First-principles data

Calculations on radium americium iridium oxide (Ra2AmIrO6) (Fm-3m, No. 225) with DFT-r2SCAN yield an Am 6d PDOS per atom integrated over occupied states of 1.6, a mean energy of the filled americium 6d states measured from the Fermi level of -4.71 eV, an Am 5f PDOS per atom integrated over occupied states of 6.2, a mean energy of the filled americium 5f states measured from the Fermi level of -1.05 eV, an Ir 5d PDOS per atom integrated over occupied states of 6.5 and a mean energy of the filled iridium 5d states measured from the Fermi level of -4.17 eV.
Calculations on the Pt-Au-Sn compound Pt9AuSn2 (P4/mmm, No. 123) with DFT-r2SCAN yield a hyperbolic spectral bandwidth Δ(ħω) of 0.00 eV and an average interband dielectric loss factor ε″ over the 800–2500 nm band of 38.
With DFT-r2SCAN, we obtain for SrZrTaIr2 (I-4m2) a ΔE_f of -0.64 eV/atom.
With r2SCAN shifted to the HSE06 gap, we obtain for cesium copper zirconium fluoride (Cs2Cu3ZrF12) (P2_1/m, No. 11) a 589 nm refractive index along an indicatrix axis inclined at 33° to a of 1.48, a b-axis refractive index at 589 nm of 1.54 and a RI at 589 nm (38° from the c axis) of 1.56.
With DFT-r2SCAN, we obtain for the 119Sn Mössbauer spectrum of Ba2Pt6SnGe (C2/m) a tin isomer shift referenced to SnO2 or CaSnO3 of 1.49 mm/s, a nuclear quadrupole splitting of Sn of 1.22 mm/s, a principal EFG component V_zz at the Sn site of -14.7 ×10²¹ V/m² and an asymmetry parameter η of the Sn EFG tensor of 0.02.
Calculations on the Ca-Pd-Ga compound CaPd2Ga (P6_3/mmc, No. 194) with DFT-r2SCAN yield an average Bader volume of Ca of 13.7 Å^3, an average Bader volume of Pd of 23.0 Å^3 and an average Bader volume of Ga of 17.6 Å^3.
Calculations on the Co-Ni compound CoNi (Pnma, No. 62) with DFT-r2SCAN yield a local magnetic moment on Co of 2.01 μB and a local magnetic moment on Ni of 0.79 μB. When CoNi (Fm-3m) is measured, the ordered moment is 1.8 μB (for Co, neutron diffraction) and the ordered moment is 0.6 μB (for Ni, neutron diffraction).
With DFT-r2SCAN, we obtain for palladium bismuth antimonide (Pd3Bi2Sb2) (C2/m, No. 12) an average volume per atom of 23.0 Å^3/atom.
With DFT-r2SCAN, we obtain for molybdenum platinum copper nitride (Mo3PtCuN) (P2_13, No. 198) an ε_2^inter(0.5 eV) of 59, an ε_2^inter(0.75 eV) of 63, an ε_2^inter(1 eV) of 52, an ε_2^inter(1.25 eV) of 51, an ε_2^inter(1.5 eV) of 46 and an ε_2^inter(2 eV) of 42.
Calculations on CsGd(CO3)2 (P-1, No. 2) with DFT-r2SCAN yield an average Bader charge of Cs of 0.90 e, an average Bader charge of Gd of 2.29 e, an average Bader charge of C of 2.35 e and an average Bader charge of O of -1.31 e.
With r2SCAN+rVV10, we obtain for francium americium chloride (Fr2AmCl6) (I4/mmm, No. 139) a distance to the convex hull of 0.0 meV/atom and a theoretical density of 5.06 g/cm3.
With DFT-r2SCAN, we obtain for silver hexacyanocobaltate(III) (Ag3Co(CN)6) (P-31m, No. 162) an energy separation ΔE to the next valence band of 0.00 eV.
With DFT-r2SCAN, we obtain for the Lu-Ni-Al compound LuNi2Al3 (P6/mmm, No. 191) a plasma energy ħω_p of 4.14 eV, a root-mean-square Fermi velocity of 5.19 ×10⁵ m/s, a bulk resistivity × electron mean free path of 16.6 ×10⁻¹⁶ Ω m², a minimum plasma frequency of 3.75 eV, a maximum Drude plasma frequency of 4.82 eV and a resistivity–mean free path product along the best axis of 13.3 ×10⁻¹⁶ Ω m².
With r2SCAN+U, we obtain for rubidium sodium cerium fluoride (Rb2NaCeF6) (I4/m, No. 87) an opposite-spin valence band edge below the VBM of 4.72 eV and an opposite-spin conduction band edge above the CBM of 0.21 eV.
Calculations on CoNi3 (Pmmm) with DFT-r2SCAN yield a second-order elastic constant C44 of 148 GPa, a second-order elastic constant C55 of 45.1 GPa and a second-order elastic constant C66 of 142 GPa.
Calculations on ScFe2GeC (Cmcm) with DFT-r2SCAN (remark: metallic, and in good metals electrons carry most of the heat) yield a B/G ratio of 2.18, a longitudinal acoustic velocity of 6.15 km/s, a shear-wave speed c_s of 3.28 km/s, a mean sound speed of 3.66 km/s, a Θ_D of 463 K and a minimum lattice thermal conductivity of 1.3 W/m·K.